| Formula | Space group | Case | Method | Remark | Result |
|---|---|---|---|---|---|
| Pb2CdSTe2 | P-3m1 | (10-10) surface, 11.3 Å film | MS1 | doubtful: it includes the strain energy of another functional's geometry | surface energy per unit area 0.31 J/m² |
| (110)-oriented monoclinic Au2Ag7Ga2 surface | C2/m, No. 12 | 9.3 Å thick film | HSE06 | - | density of electronic states g(E) within roughly 0.2 eV on either side of the Fermi level 0.282 states/eV per atom |
| triclinic ScNi2Zn10 | P-1, No. 2 | V_{Zn}⁰ (site 5 of 6), 26-atom host supercell | AM05 | - | density of electronic states g(E) within roughly 0.4 eV on either side of the Fermi level 0.447 states/eV per atom |
| (010)-oriented orthorhombic LiSrAs surface | Pnma, No. 62 | 11.2 Å thick film | HSE06 | - | electron affinity χ 1.75 eV |
| (100)-oriented tetragonal Co2Zn2Ga surface | P4/mbm, No. 127 | 5.9 Å thick film | AM05 | - | density of electronic states g(E) within roughly 0.2 eV on either side of the Fermi level 0.990 states/eV per atom; spin polarization near EF -54.56 %; maximum site-projected spin moment 1.247 μ_B |
| monoclinic MnPd5 | C2/m, No. 12 | - | PBEsol | not the ground state | magnetic moment 0.78 μB/atom |
| trigonal Hf2Sn2S5Se3 | P3m1, No. 156 | Al_{Sn} (next to 3 S and 3 Se), 1 out of 6 | HSE06+D3(BJ) | doubtful: it includes the strain energy of another functional's geometry | energy of substitution -0.47 eV |
| monoclinic RbGeF2Cl | P21/m, No. 11 | - | PBEsol | without LO-TO splitting | highest Γ-point phonon frequency 532 cm^-1 |
| orthorhombic TaMoS4 | Pmma, No. 51 | ultrathin sheet, 1L | r2SCAN+D3(BJ) | - | ⟨dNN⟩ 2.425 Å; thickness between the outermost atoms 3.105 Å; lattice parameter a 3.266 Å; cell length b 5.664 Å |
| cubic Hf3ZrN | Pm-3m, No. 221 | V_{Zr}⁰, 35-atom host supercell | r2SCAN | - | density of electronic states g(E) within roughly 0.4 eV on either side of the Fermi level 0.773 states/eV per atom |
| Mg4Cu5Zn | P4/mmm | (110) surface, 4.4 Å film | r2SCAN | - | ⟨dNN⟩ 2.540 Å; separation of the film's two opposite outermost atomic planes 3.181 Å; shortest interatomic distance 2.496 Å |
| Y4AsTe3 | Cmmm | - | PBEsol | - | density of electronic states g(E) within roughly 0.4 eV on either side of the Fermi level 0.441 states/eV per atom |
| orthorhombic NbWMo2Se8 | Imm2, No. 44 | V_{Se}⁰ (site 1 of 4), 24-atom host supercell | r2SCAN+rVV10 | doubtful: the average over energy may be far from the value at the Fermi level itself, and can even change the other way | density of electronic states g(E) within roughly 0.4 eV on either side of the Fermi level 0.145 states/eV per atom |
| Ge4C | - | (11-20) surface slab, ~7 Å thick ({110} of the parent cubic lattice), outermost Ge replaced by Sn | PBEsol | - | electron work function 4.30 eV |
| trigonal Ba5Sr2Au2 | P-3m1, No. 164 | - | r2SCAN | - | lattice parameter a 4.584 Å; lattice parameter c 26.21 Å; theoretical density 4.371 g/cc; ⟨dNN⟩ 3.784 Å; shortest interatomic distance 3.225 Å |
| (110)-oriented orthorhombic Pt3Ni surface | Pmmm, No. 47 | 6.6 Å thick film | HSE06 | - | magnetic moment 0.69 μB/atom |
| trigonal ZnCd5O6 | P31m, No. 157 | - | PBEsol | - | compression modulus 110 GPa |
| tetragonal La6YS8 | I4/mmm, No. 139 | Y_{La}⁰, 30-atom host supercell | PBEsol | - | density of electronic states g(E) within roughly 0.4 eV on either side of the Fermi level 0.457 states/eV per atom |
| Mg3S2Se | Cc | (010) surface, 18.3 Å film | r2SCAN | - | electron affinity χ 2.93 eV |
| Ba2CaMoO6 | C2/m | (010) surface, 8.8 Å film | HLE17 | - | ionization potential (IP) 6.61 eV |
| (001)-oriented orthorhombic NbMoSi surface | Pnma, No. 62 | 16.1 Å thick film | vdW-DF-cx | - | theoretical energy gap 0.00 eV |
| tetragonal CoGa2 | I4/mmm, No. 139 | - | PBEsol | without LO-TO splitting | highest Γ-point phonon frequency 303 cm^-1 |
| monoclinic CdMg2Zn2O5 | C2, No. 5 | - | LDA | doubtful: it includes the strain energy of another functional's geometry | ΔE_mix vs. I-4 CdZn4O5 and I-4 CdMg4O5 -5.225 meV/atom |
| trigonal HfTa3C2As2 | P3m1, No. 156 | - | r2SCAN+SOC | - | density of electronic states g(E) within roughly 0.4 eV on either side of the Fermi level 0.256 states/eV per atom |